r2SCAN + SOC + Boltzmann transport with a constant mean free path run on body-centered cubic Nb, cell and coordinates from the r²SCAN meta-GGA (remark: the same calculation in r2SCAN missed its lab check) finished: effective carrier density derived from the magnitude of the averaged Hall coefficient at 295 K = 6.57 ×10²² cm⁻³, μ_Hall/ℓ (T = 295 K, MFP ℓ in nm) = 2.39 cm² V⁻¹ s⁻¹
LAK + Boltzmann transport with a constant mean free path run on RuLuGe in Pnma, r2SCAN-relaxed structure, b < a < c (remark: the same calculation in r2SCAN missed its lab check; so anisotropic that a polycrystal's value can lie far from the mean) finished: effective carrier density derived from the magnitude of the averaged Hall coefficient at 295 K = 1.27 ×10²² cm⁻³, μ_Hall/ℓ (T = 295 K, MFP ℓ in nm) = 3.30 cm² V⁻¹ s⁻¹
LAK + Boltzmann transport with a constant mean free path run on B33 PtHf in Cmcm, DFT-r2SCAN optimised structure, a_0 < c_0 < b_0 (remark: the same calculation in r2SCAN missed its lab check; the lattice has imaginary phonons at 295 K in one or more functionals) finished: effective carrier density derived from the magnitude of the averaged Hall coefficient at 295 K = 9.22 ×10²² cm⁻³, μ_Hall/ℓ (T = 295 K, MFP ℓ in nm) = 0.398 cm² V⁻¹ s⁻¹
LAK + Boltzmann transport with a constant mean free path run on Cu3SbS4 in Pmn21, r2SCAN-relaxed structure, c < b < a (remark: the same calculation in r2SCAN missed its lab check; its Fermi surface is small, so slight doping could change this greatly; it has a gap, or nearly one, in some functional, so may be no metal) finished: effective carrier density derived from the magnitude of the averaged Hall coefficient at 295 K = 0.000865 ×10²² cm⁻³, μ_Hall/ℓ (T = 295 K, MFP ℓ in nm) = 16.7 cm² V⁻¹ s⁻¹
r2SCAN + SOC + Boltzmann transport with a constant mean free path run on CuTiGe in Pnma, r2SCAN-relaxed structure, b < a < c (remark: the same calculation in r2SCAN missed its lab check) finished: effective carrier density derived from the magnitude of the averaged Hall coefficient at 295 K = 2.80 ×10²² cm⁻³, μ_Hall/ℓ (T = 295 K, MFP ℓ in nm) = 1.14 cm² V⁻¹ s⁻¹
LAK + Boltzmann transport with a constant mean free path run on IrSc2 in Fd-3m, cell and coordinates from the r²SCAN meta-GGA (remark: the same calculation in r2SCAN missed its lab check) finished: effective carrier density derived from the magnitude of the averaged Hall coefficient at 295 K = 2.24 ×10²² cm⁻³, μ_Hall/ℓ (T = 295 K, MFP ℓ in nm) = 0.957 cm² V⁻¹ s⁻¹
PBEsol + Boltzmann transport with a constant mean free path run on YPtIn in P-62m, r2SCAN structure (remark: the same calculation in r2SCAN missed its lab check; so anisotropic that a polycrystal's value can lie far from the mean) finished: effective carrier density derived from the magnitude of the averaged Hall coefficient at 295 K = 1.18 ×10²² cm⁻³, μ_Hall/ℓ (T = 295 K, MFP ℓ in nm) = 3.47 cm² V⁻¹ s⁻¹
r2SCAN + Boltzmann transport with a constant mean free path run on tetragonal Mo2B in I4/mcm, cell and coordinates from the r²SCAN meta-GGA (remark: this method missed its lab check; the lattice has imaginary phonons at 295 K in one or more functionals) finished: effective carrier density derived from the magnitude of the averaged Hall coefficient at 295 K = 5.51 ×10²² cm⁻³, μ_Hall/ℓ (T = 295 K, MFP ℓ in nm) = 1.47 cm² V⁻¹ s⁻¹
PBEsol + Boltzmann transport with a constant mean free path run on Mo2C in Pbcn, r2SCAN structure, axes a < c < b (remark: the same calculation in r2SCAN missed its lab check) finished: effective carrier density derived from the magnitude of the averaged Hall coefficient at 295 K = 5.97 ×10²² cm⁻³, μ_Hall/ℓ (T = 295 K, MFP ℓ in nm) = 0.990 cm² V⁻¹ s⁻¹
LAK + Boltzmann transport with a constant mean free path run on Y5Si3C in P63/mcm, cell and coordinates from the r²SCAN meta-GGA (remark: the same calculation in r2SCAN missed its lab check; so anisotropic that a polycrystal's value can lie far from the mean) finished: effective carrier density derived from the magnitude of the averaged Hall coefficient at 295 K = 1.44 ×10²² cm⁻³, μ_Hall/ℓ (T = 295 K, MFP ℓ in nm) = 1.35 cm² V⁻¹ s⁻¹
r2SCAN + SOC + Boltzmann transport with a constant mean free path run on NaCl-type YS, cell and coordinates from the r²SCAN meta-GGA (remark: the same calculation in r2SCAN missed its lab check) finished: effective carrier density derived from the magnitude of the averaged Hall coefficient at 295 K = 2.99 ×10²² cm⁻³, μ_Hall/ℓ (T = 295 K, MFP ℓ in nm) = 2.08 cm² V⁻¹ s⁻¹
r2SCAN + SOC + Boltzmann transport with a constant mean free path run on cubic Laves phase Be2Nb, cell and coordinates from the r²SCAN meta-GGA (remark: the same calculation in r2SCAN missed its lab check) finished: effective carrier density derived from the magnitude of the averaged Hall coefficient at 295 K = 1.83 ×10²² cm⁻³, μ_Hall/ℓ (T = 295 K, MFP ℓ in nm) = 1.78 cm² V⁻¹ s⁻¹
HSE06 + Boltzmann transport with a constant mean free path run on RuTiSi in Ima2, r2SCAN-relaxed structure, c < a < b (remark: the same calculation in r2SCAN missed its lab check; so anisotropic that a polycrystal's value can lie far from the mean) finished: effective carrier density derived from the magnitude of the averaged Hall coefficient at 295 K = 1.23 ×10²² cm⁻³, μ_Hall/ℓ (T = 295 K, MFP ℓ in nm) = 1.23 cm² V⁻¹ s⁻¹
LAK + Boltzmann transport with a constant mean free path run on Hg4Ni in Im-3m, cell and coordinates from the r²SCAN meta-GGA (remark: the same calculation in r2SCAN missed its lab check) finished: effective carrier density derived from the magnitude of the averaged Hall coefficient at 295 K = 0.828 ×10²² cm⁻³, μ_Hall/ℓ (T = 295 K, MFP ℓ in nm) = 3.01 cm² V⁻¹ s⁻¹
r2SCAN + SOC + Boltzmann transport with a constant mean free path run on Sn2K in P63/mmc, cell and coordinates from the r²SCAN meta-GGA (remark: the same calculation in r2SCAN missed its lab check) finished: effective carrier density derived from the magnitude of the averaged Hall coefficient at 295 K = 4.21 ×10²² cm⁻³, μ_Hall/ℓ (T = 295 K, MFP ℓ in nm) = 0.852 cm² V⁻¹ s⁻¹
HSE06 + Boltzmann transport with a constant mean free path run on IrGe in Pnma, r2SCAN-relaxed structure, b < a < c (remark: the same calculation in r2SCAN missed its lab check; so anisotropic that a polycrystal's value can lie far from the mean) finished: effective carrier density derived from the magnitude of the averaged Hall coefficient at 295 K = 3.63 ×10²² cm⁻³, μ_Hall/ℓ (T = 295 K, MFP ℓ in nm) = 1.49 cm² V⁻¹ s⁻¹
LAK + Boltzmann transport with a constant mean free path run on LuPd3 in Pm-3m, r2SCAN structure (remark: the same calculation in r2SCAN missed its lab check) finished: effective carrier density derived from the magnitude of the averaged Hall coefficient at 295 K = 3.71 ×10²² cm⁻³, μ_Hall/ℓ (T = 295 K, MFP ℓ in nm) = 1.08 cm² V⁻¹ s⁻¹
PBEsol + Boltzmann transport with a constant mean free path run on Y2Al in Pnma, r2SCAN structure, axes b < a < c (remark: the same calculation in r2SCAN missed its lab check) finished: effective carrier density derived from the magnitude of the averaged Hall coefficient at 295 K = 3.06 ×10²² cm⁻³, μ_Hall/ℓ (T = 295 K, MFP ℓ in nm) = 0.832 cm² V⁻¹ s⁻¹
r2SCAN + Boltzmann transport with a constant mean free path run on ScFeB4 in Pbam, r2SCAN structure, axes c < a < b (remark: this method missed its lab check) finished: effective carrier density derived from the magnitude of the averaged Hall coefficient at 295 K = 1.97 ×10²² cm⁻³, μ_Hall/ℓ (T = 295 K, MFP ℓ in nm) = 1.31 cm² V⁻¹ s⁻¹
HSE06 + Boltzmann transport with a constant mean free path run on CrB4 in Pnnm, r2SCAN structure, axes c < a < b (remark: the same calculation in r2SCAN missed its lab check; so anisotropic that a polycrystal's value can lie far from the mean) finished: effective carrier density derived from the magnitude of the averaged Hall coefficient at 295 K = 0.328 ×10²² cm⁻³, μ_Hall/ℓ (T = 295 K, MFP ℓ in nm) = 2.60 cm² V⁻¹ s⁻¹
PBEsol + Boltzmann transport with a constant mean free path run on α-Be17Ti2, cell and coordinates from the r²SCAN meta-GGA (remark: the same calculation in r2SCAN missed its lab check) finished: effective carrier density derived from the magnitude of the averaged Hall coefficient at 295 K = 2.36 ×10²² cm⁻³, μ_Hall/ℓ (T = 295 K, MFP ℓ in nm) = 1.51 cm² V⁻¹ s⁻¹
r2SCAN + SOC + Boltzmann transport with a constant mean free path run on AlNi4Zr5 in P4/m, cell and coordinates from the r²SCAN meta-GGA (remark: the same calculation in r2SCAN missed its lab check) finished: effective carrier density derived from the magnitude of the averaged Hall coefficient at 295 K = 1.52 ×10²² cm⁻³, μ_Hall/ℓ (T = 295 K, MFP ℓ in nm) = 2.02 cm² V⁻¹ s⁻¹
r2SCAN + Boltzmann transport with a constant mean free path run on Mo6AgSe8 in R-3, cell and coordinates from the r²SCAN meta-GGA (remark: this method missed its lab check) finished: effective carrier density derived from the magnitude of the averaged Hall coefficient at 295 K = 1.98 ×10²² cm⁻³, μ_Hall/ℓ (T = 295 K, MFP ℓ in nm) = 0.815 cm² V⁻¹ s⁻¹
r2SCAN + SOC + Boltzmann transport with a constant mean free path run on HfPdGa in P-62c, r2SCAN structure (remark: the same calculation in r2SCAN missed its lab check; so anisotropic that a polycrystal's value can lie far from the mean) finished: effective carrier density derived from the magnitude of the averaged Hall coefficient at 295 K = 0.894 ×10²² cm⁻³, μ_Hall/ℓ (T = 295 K, MFP ℓ in nm) = 1.70 cm² V⁻¹ s⁻¹